Calculated properties

## ordered Zn0.5Cd0.5Te(110) surface (I-42d), thickness t = 4.5 Å
DFT (PBEsol) results
mean nearest-neighbour distance: 2.616 angstrom
z_max − z_min of the slab's atomic positions: 2.958 angstrom
smallest interatomic separation: 2.562 angstrom

## Y4AsPS3 (P-6m2)
DFT (r2SCAN) results
V/N: 25.1 Å3/atom

## MnCoPtNi (Pmm2), (110) surface, 4.3 Å film
DFT (PBEsol) results
mean nearest-neighbour distance: 2.428 angstrom
z_max − z_min of the slab's atomic positions: 2.295 angstrom
smallest interatomic separation: 2.354 angstrom

## ordered Ge0.1Si0.9 (R3m), Al_Si (site 4 of 9), substitution level 1/36
HSEsol results
calculated max. energy gap near EF: 0.803 eV
calculated ε(lowest unoccupied) − ε(highest occupied): 0.000 eV

## tantalum pentoxide (Cmmm), V_O× (site 3 of 3), 28-atom supercell, O-rich conditions
optB86b-vdW results
remark: doubtful: it includes the strain energy of another functional's geometry
defect formation enthalpy ΔHf: 6.47 eV

## FeCo2Ni (I-4m2)
WC results
electronic density of states near the Fermi level (within about 0.2 eV): 0.828 states/eV per atom
mean Fermi speed: 3.178 10⁵ m/s
spin polarisation of the electronic states near the Fermi level: -57.19 %
highest spin magnetic moment among all atomic sites: 2.569 μ_B

## TiVC2 (R-3m)
PW91 results
remark: doubtful: it includes the strain energy of another functional's geometry
formation energy from the elements: -0.72 eV per atom

## Ta4N5 (I4/m), N_i×, cell size N_atoms = 36
DFT (r2SCAN) results
greatest distance moved by any host atom: 0.715 angstrom

## WTi3Si3Ge (Pm)
r2SCAN+rVV10 results
formation energy from the elements: -0.36 eV per atom

## CdZnAl4O8 (F-43m), Ge_Al, 25% Ge-doped
DFT (PBE) results
a: 8.487 angstrom
average distance from the impurity site to the 6 nearest atoms: 2.094 angstrom
relative variation of the volume per atom: 5.404 %

## HfSnS2Se2 (Pm), freestanding sheet, layer count 1
PBE+D3(BJ) results
mean nearest-neighbour distance: 2.582 angstrom
separation of the outermost nuclei along the surface normal: 3.117 angstrom
a: 3.663 angstrom
lattice parameter b: 6.547 angstrom

## distrontium cuprate(010) surface (Immm), thickness t = 7.8 Å
DFT (PBE) results
remark: doubtful: it includes the strain energy of another functional's geometry
surface energy: 0.88 J/m2

## α-ThSi2-type lanthanum disilicide(100) surface, thickness t = 4.3 Å
DFT (PBEsol) results
remark: doubtful
electronic density of states near the Fermi level (within about 0.2 eV): 0.317 states/eV per atom

## Lu2GaAlO6 (C2/m)
DFT (PBE) results
formation energy from the elements: -2.95 eV per atom

## NaLiGa2Te4(100) surface (I-4), thickness t = 10.1 Å
DFT (r2SCAN) results
remark: doubtful: it includes the strain energy of another functional's geometry
surface energy: 0.36 J/m2

## ordered Al0.5Ga0.5N (P-4m2)
HSE06@PBE results
calculated max. energy gap near EF: 4.106 eV
calculated ε(lowest unoccupied) − ε(highest occupied): 4.106 eV